First-principles data

Task: estimate the r2SCAN+rVV10 result for BaMg₂P₂(101̄1) covered by BaZrO₃(100).
Answer: ideal work of separation (W_sep) 1.45 J m⁻², minimum distance across the interface d_min 2.12 Å and interfacial dipole -0.46 eV

Task: estimate the r2SCAN with hybrid band edges result for amorphous Ge0.5Si0.5O1.22N0.52 on 4H-SiC (remark: a learned potential made the glass; this method failed a lab check: barrier for electrons).
Answer: conduction-band edge of Ge₀.₅Si₀.₅O₁.₂₂N₀.₅₂ above that of 4H-SiC 0.963 eV

Q: What does dielectric-dependent PBE0 give for the a-Hf₀.₉Ti₀.₁O₂/4H-SiC heterojunction (remark: a learned potential made the glass)?
A: The calculated electronic band gap of the insulating layer is 5.823 eV.

Task: estimate the r2SCAN result for Co_Ti at the C49-TiSi₂(010)/Si(001) interface (0.84 × 10¹⁴ atoms per square centimeter) (remark: another sort of site lies lower; an idealized interface; this method failed its lab check).
Answer: Δφ_Bn, doped minus clean interface 0.04 eV

Q: What does r2SCAN+rVV10 give for cubic GeTe(100) covered by LiF(100)?
A: The ideal work of separation (W_sep) is 0.26 J m⁻², the minimum distance across the interface d_min is 3.24 Å and the interfacial dipole is -0.30 eV.

Task: estimate the r2SCAN+rVV10 with HSE06 band edges result for the hexagonal MoS₂(0001)/CdTe(111)B heterojunction.
Answer: valence-band edge of MoS₂ above that of CdTe -0.58 eV and conduction-band edge of MoS₂ above that of CdTe -0.42 eV

Q: What does r2SCAN+rVV10 give for cubic BN(110) covered by Ag₂O₃(010)?
A: The ideal work of separation (W_sep) is 2.33 J m⁻², the minimum distance across the interface d_min is 1.42 Å and the interfacial dipole is -0.29 eV.

Task: estimate the r2SCAN+rVV10 result for Pt(111)/S-terminated Ti₂SC(0001) (211 MAX type) (remark: this method failed its lab check).
Answer: separation work 1.90 J m⁻², adhesion energy W_ad (capped at twice the metal's surface energy) 1.90 J m⁻² and contact angle 95 degrees

Q: What does r2SCAN give for crystalline W on amorphous HfO2 with 2 O/nm² between them (remark: a learned potential made the glass; this method failed its lab check)?
A: The metal gate effective work function is 4.030 eV.

Q: What does r2SCAN+rVV10 with HSE06 band edges give for a WN(0001)/Lu₂Si₂O₇(110) Schottky contact (remark: this method failed a lab check: a barrier's change between two metals on one substrate)?
A: The E_c − E_F at the interface is 2.06 eV and the E_F − E_v at the interface is 4.66 eV.

Task: estimate the r2SCAN+rVV10 result for Cd(0001)/Sr-terminated SrMoO₃(001) (cubic perovskite type).
Answer: separation work 0.84 J m⁻², adhesion energy W_ad (capped at twice the metal's surface energy) 0.84 J m⁻² and contact angle 34 degrees

Q: What does r2SCAN+rVV10 give for α-W(100) covered by AlF₃(011̄2) (remark: this method missed its lab check)?
A: The out-of-plane ε_∞ of the film is 1.98.

Q: What does r2SCAN+rVV10 with HSE06 band edges give for the CuAlTe₂(110)/InP(110) heterojunction?
A: The valence-band edge of CuAlTe₂ above that of InP is 0.41 eV.

Q: What does r2SCAN with HSE06 band edges give for TaSi₂ on a Si(001) substrate, with interfacial Sc (remark: this method failed its lab check)?
A: The E_c − E_F at the interface is 0.56 eV and the E_F − E_v at the interface is 0.56 eV.

Task: estimate the HSE06 with spin–orbit coupling result for Al₀.₆₈₇₅Ga₀.₃₁₂₅P₀.₃₇₅Sb₀.₆₂₅/ZnₓCd₁₋ₓSe (x = 0.625) (substrate: InP(110)).
Answer: valence-band edge of Al₀.₆₈₇₅Ga₀.₃₁₂₅P₀.₃₇₅Sb₀.₆₂₅ above that of Zn₀.₆₂₅Cd₀.₃₇₅Se 1.104 eV, calculated band gap of Al₀.₆₈₇₅Ga₀.₃₁₂₅P₀.₃₇₅Sb₀.₆₂₅ 1.358 eV and calculated band gap of Zn₀.₆₂₅Cd₀.₃₇₅Se 1.764 eV

Task: estimate the r2SCAN+rVV10 result for Au(001)/HfO₂(210) (polar orthorhombic hafnia structure).
Answer: interfacial distance 2.05 Å

Task: estimate the r2SCAN result for crystalline MoTaN2 on amorphous ZrO2 (remark: a learned potential made the glass; this method failed its lab check).
Answer: metal gate effective work function 3.894 eV

Task: estimate the r2SCAN result for the a-Si₀.₈P₀.₂O₂.₁/GaN heterojunction (remark: a learned potential made the glass).
Answer: gate dielectric density 2.182 g/cc and optical dielectric constant of the insulator 2.102

Task: estimate the r2SCAN with HSE06 band edges result for AlTl on amorphous SiO2 (remark: a learned potential made the glass; doubtful).
Answer: E_F − E_v at the interface 5.447 eV

Q: What does r2SCAN with HSE06 band edges give for HfZn₂ on an AlN(0001) substrate (remark: this method failed its lab check)?
A: The E_c − E_F at the interface is 2.06 eV and the E_F − E_v at the interface is 3.55 eV.

Task: estimate the r2SCAN+rVV10 result for Ag(111)/SrF₂(110) (fluorite type).
Answer: interfacial distance 2.85 Å

Q: What does r2SCAN+rVV10 give for P63mc AlN(10-10) on Fm-3m TiN(100) (remark: this method missed its lab check)?
A: The zero-frequency relative permittivity of the film's bulk crystal in the out-of-plane direction is 7.74 and the optical permittivity ε_opt of the film material (bulk crystal, along the film normal) is 4.19.

Task: estimate the r2SCAN result for Lu₃Hf on an a-ZrO₂ substrate (remark: a learned potential made the glass; this method failed a lab check: effective work function on HfO₂).
Answer: metal gate effective work function 3.581 eV

Task: estimate the r2SCAN+rVV10 result for Pd(001)/Ca-terminated CaZrO₃(010) (orthorhombic perovskite type).
Answer: interfacial distance 2.31 Å